Computed values

optB88-vdW//r2SCAN+rVV10 predicts that the reaction [C4H9S]* + TiI4 → I* + [C4H9S]TiI3 at a full inhibitor layer of butanethiol (bound by BuSH → C4H9S* + ½ H2; 5.7 per nm²) on clean (0001) surface of ruthenium (A = 1.57 nm² per cell) (remark: not checked against measurements) has an energy of the adsorbed products relative to the separated reactants of 0.39 eV and a reaction energy between isolated reactants and isolated products of 0.86 eV.
r2SCAN+rVV10 gives the reaction Hf(NMe2)4 → C8H23HfN4* + H* (by C-H scission; Hf(NMe2)4 = tetrakis(dimethylamido)hafnium) on bare RuO2(110) (1.18 nm² cell) (remark: not checked against measurements; r2SCAN+rVV10's magnetism here may be an artefact) an energy of the adsorbed products relative to the separated reactants of -4.85 eV.
r2SCAN+rVV10 gives the reaction Si-H* + Hf(NMe2)4 → Si-NMe2* + HfH(NMe2)3 (Hf(NMe2)4 = tetrakis(dimethylamido)hafnium) on Si0.5Ge0.5(100)-(2×1), with one H on each dimer atom (1.22 nm² cell) (remark: not checked against measurements; one random arrangement of the alloy) an energy of the adsorbed products relative to the separated reactants of -0.07 eV and a ΔE_des (gaseous product) of 0.45 eV.
optB88-vdW//r2SCAN+rVV10 predicts that the reaction O-H* + Hf(NMe2)4 → O-Hf(NMe2)3* + HNMe2 (Hf(NMe2)4 = tetrakis(dimethylamido)hafnium) at a full inhibitor layer of 1,2-ethanedithiol (bound by ethanedithiol + OH* → C2H5S2* + H2O; 3.3 per nm²), less one molecule per cell, on amorphous HfO2 with 6.7 OH/nm² (A = 1.19 nm² per cell) (remark: not checked against measurements; one patch of a glass that a learned potential made) has an energy of the adsorbed products relative to the separated reactants of -1.76 eV and a reaction energy between isolated reactants and isolated products of -1.61 eV.
optB88-vdW//r2SCAN+rVV10 gives the reaction O-H* + HfCl4 → O-HfCl3* + HCl at a full inhibitor layer of 3-hexyne (bound by hexyne + H* → C6H11*; 2.8 per nm²) on Cu2O(100) with 5.6 bridging OH per nm² (a model of copper's native oxide) (1.43 nm² cell) (remark: not checked against measurements) a reaction energy between isolated reactants and isolated products of -0.57 eV.
r2SCAN+rVV10 predicts that the reaction [C4H9S]* + MoO2Cl2 → Cl* + [C4H9S]MoO2Cl* at a full inhibitor layer of butanethiol (bound by BuSH → C4H9S* + ½ H2; 5.9 per nm²), less one molecule per cell, on clean (110) surface of molybdenum (A = 1.54 nm² per cell) (remark: not checked against measurements) has an energy of the adsorbed products relative to the separated reactants of -3.33 eV and a reaction energy between isolated reactants and isolated products of 1.26 eV.
r2SCAN+rVV10 gives the reaction O-H* + MoO2Cl2 → O-MoO2Cl* + HCl at a full inhibitor layer of pyridine (bound by pyridine → C5H4N* + H*; 2.0 per nm²) on amorphous MoO3 with 4.1 OH/nm² (model of the native oxide on Mo) (A = 1.46 nm² per cell) (remark: not checked against measurements; one patch of a glass that a learned potential made) an energy of the adsorbed products relative to the separated reactants of -0.79 eV.
r2SCAN+rVV10 gives the reaction Al(iBu)3 → C12H26Al* + H* (by C-H scission; Al(iBu)3 = triisobutylaluminium) at a full inhibitor layer of butanethiol (bound by BuSH → C4H9S* + ½ H2; 6.1 per nm²), less one molecule per cell, on clean (110) surface of tungsten (A = 1.48 nm² per cell) (remark: not checked against measurements; the reference layer relaxed to a lower form) an energy of the adsorbed products relative to the separated reactants of 0.04 eV.